DFT results

Crystal  Case  Functional  Remark  Result
Si dangling bond (backed by three C) with added OH near the interface of SiO2 on the polar faces of 4H-SiC  0.8 Å inside 4H-SiC from interface 1, SiO₂/4H-SiC on the (0001) Si face  r2SCAN meta-GGA  one site in one model; the site was built around H, so may be tight; a lower structure may be missing; not checked against measurements  passivation reaction energy (negative if exothermic) exchanging atoms with O2 molecules and H2 molecules (Fermi level at mid-gap of 4H-SiC) -4.36 eV; passivation reaction energy (negative if exothermic) from H2O, releasing 1/2 H2 (Fermi level at mid-gap of 4H-SiC) -1.87 eV
surface reaction SiI₃N(C(CH₃)(NCH(CH₃)₂))(CH(CH₃)₂)(ads) → SiI₂N(C(CH₃)(NCH(CH₃)₂))(CH(CH₃)₂)(ads) + I(ads) on CoSi₂(111) (Si termination)  -  rev-vdW-DF2  this method missed its lab check  E_TS relative to the gas-phase reactant -0.08 eV